{"compound": "substitutional P on the W site in freestanding 2H-WSe2 monolayer", "method": "HSE06", "remark": "such sites, shapes and spins missed their lab check", "distance from the P atom to its nearest neighbour, Se (charge +1) [Å]": 2.36, "Bader charge of the P atom (charge +1) [e]": 0.22, "net spin moment (charge 0) [μB]": 1, "distance from the P atom to its nearest neighbour, Se (charge 0) [Å]": 2.36, "Bader charge of the P atom (charge 0) [e]": 0.24, "net spin moment (charge -1) [μB]": 0.0}
{"compound": "a-InGaZnO (In:Ga:Zn = 4:1:1)", "system": "O atom (bonded to 3 In and 1 Zn; 2.70 Å from the defect) at two interstitial H from a split H2 (charge 0; as one H on metal and a hydroxyl; the metals nearest to either H are In at 1.8 Å, In at 2.6 Å, In at 2.6 Å, In at 2.6 Å and In at 2.7 Å)", "method": "r2SCAN", "remark": "not checked against measurements; a learned potential made the glass; with the core hole its sign may differ", "initial-state O 1s binding-energy shift (relative to its element's mean in the defect-free film) [eV]": -0.23, "initial-state O 1s binding-energy shift (relative to the same atom without the defect) [eV]": -0.33}
{"compound": "α-quartz SiO2", "space_group": "P3221", "system": "Sn on Si's site next to a vacancy of O, in its lowest form at each charge", "method": "HSE06", "remark": "not checked against measurements", "relaxation volume (charge 0) [Å³]": 3.1, "slope of the formation energy with tensile biaxial strain in the (001) plane (charge 0) [meV/%]": -7, "slope of the formation energy with tensile strain under uniaxial stress along [100] (charge 0, minimum over orientations) [meV/%]": -16, "slope of the formation energy with tensile strain under uniaxial stress along [100] (charge 0, maximum over orientations) [meV/%]": 3}
{"compound": "bulk GaAs (F-43m) in which 1.56% of the gallium sites are occupied by mercury (impurity density 3.4×10²⁰ cm⁻³)", "system": "periodic dopants in the neutral charge state, lattice vectors of the r2SCAN-relaxed undoped host, spin-orbit effects omitted", "method": "LAK on r2SCAN geometries", "remark": "not checked against measurements", "band velocity relative to the undoped band's (corrected for the array's band folding, at the Fermi surface)": 0.89, "spectral weight kept by the unfolded band (at the Fermi surface) [%]": 72, "share of the band on Hg (at the Fermi surface) [%]": 6.1, "share of the band on the replaced atom before doping (at the Fermi surface) [%]": 0.4}
{"compound": "adsorbate-free W (110) facet", "system": "surface W atom (bonded to 10 W, and to S of the adsorbate; level with the adsorbate-free surface's top heavy atom; one of 2 alike) beside intact adsorbed BuSH, surface concentration Γ = 0.88 nm⁻²", "method": "RPBE ΔSCF on r2SCAN+rVV10 geometries", "remark": "its lab check passed, but had no case like this; at best metastable, as a reacted form is lower", "core-level W 4f7/2 binding energy (from the Fermi level, calibrated to one measured line) [eV]": 31.17, "core-level W 4f7/2 binding-energy shift (relative to the substrate's own line) [eV]": -0.22}
{"compound": "Al3Sc", "space_group": "Pm-3m", "system": "randomly placed Mo atoms on Sc sites, 5.8 per 100 lattice sites, or 23% of the Sc sites, atoms at rest, averaged over directions", "method": "LDA + Kubo-Greenwood on PBEsol geometries", "residual resistivity [μΩ cm]": 77.7, "residual resistivity per defect concentration [μΩ cm per % of sites]": 13}
{"compound": "amorphous indium gallium oxide with an atomic In:Ga ratio of 3:1", "system": "O atom (neighbours Ga at 1.98 Å (which has 5 O), Ga at 2.03 Å (5 O), In at 2.22 Å (6 O), In at 2.24 Å (6 O)), non-defective cell, melt-quench realization 7, spectrum broadened by 1 eV, photon energies calibrated using the experimental ZnO peak", "method": "r2SCAN with a full core hole", "remark": "not checked against measurements; a learned potential made the glass", "peak cross-section of the O K-edge absorption (1st of 3 peaks) [Mb]": 1.18, "peak cross-section of the O K-edge absorption (2nd of 3 peaks) [Mb]": 0.94, "peak cross-section of the O K-edge absorption (3rd of 3 peaks) [Mb]": 0.65}
{"compound": "clean, 2×1-reconstructed (001) face of silicon", "system": "band of the bend of GeH bonded to three Si (2 modes per cell) at the reacting site after the step NH3(g) → NH2* + H* (at neighbouring atoms of two dimers in one row (bare Ge and bare Ge)), in-plane cell area of 2.4 nm²", "method": "r2SCAN+rVV10", "remark": "the product may have lower forms", "harmonic wavenumber (intensity-weighted mean) [cm-1]": 556, "harmonic wavenumber with D in place of H [cm-1]": 396}
{"compound": "platinum dialuminide", "space_group": "No. 225", "system": "C1 (fluorite) structure, hydrostatic pressure held at 8 GPa, pulled along [100] with the remaining stresses relaxed to that hydrostatic state, stress and strain zeroed after pressurization", "method": "RPBE", "remark": "past the first instability in r2SCAN", "true tensile stress (at 25% tensile strain) [GPa]": 19.8, "true tensile stress (at 27.5% tensile strain) [GPa]": 22.2, "true tensile stress (at 30% tensile strain) [GPa]": 24.7, "true tensile stress (at 32.5% tensile strain) [GPa]": 27.5, "true tensile stress (at 35% tensile strain) [GPa]": 30.1, "true tensile stress (at 37.5% tensile strain) [GPa]": 32.4}
{"compound": "gas-phase reaction Rh(hfac)(CO)2 + H2 → RhH2(hfac)(CO)2", "system": "hfac: hexafluoroacetylacetonate", "method": "r2SCAN-D4//ωB97X-D3(BJ)", "remark": "the same calculation in ωB97M-V missed its lab check on transition metals' reaction enthalpies", "reaction enthalpy at 298 K [kJ/mol]": 29.9}
{"compound": "bilayer of a-Al2O3 on top of a-SiO2", "system": "O atom (bonded to 2 Si at 1.61 to 1.62 Å with an angle of 150°; 2.3 Å from the defect's centre; 6.5 Å into the amorphous SiO2 from the other interface) at an O vacancy (charge +1; spin moment 1 μB; 5.9 Å into the amorphous SiO2 from the interface) in a stack", "method": "PBEsol ΔSCF on HSE06 geometries", "remark": "atoms' shifts narrowly missed their lab check; one small model of the interface; the mean of any spin-split line", "core-level O 1s binding-energy shift (relative to the same atom without the defect) [eV]": 0.70}
{"compound": "bare AlN(10-10) surface", "system": "Si atom (bonded to 3 H and N, and to N of the surface) of intact adsorbed SiH3(NMe2), surface concentration Γ = 1.08 nm⁻²", "method": "r2SCAN ΔSCF on r2SCAN+rVV10 geometries", "remark": "not checked against measurements; at best metastable, as a reacted form is lower", "core-level Si 2p3/2 binding-energy shift (relative to Si bonded to 3 H and N in gaseous SiH3(NMe2)) [eV]": -0.57, "initial-state part of the Si 2p3/2 shift (relative to Si bonded to 3 H and N in gaseous SiH3(NMe2)) [eV]": 1.23, "final-state (screening) part of the Si 2p3/2 shift (relative to Si bonded to 3 H and N in gaseous SiH3(NMe2)) [eV]": -1.80}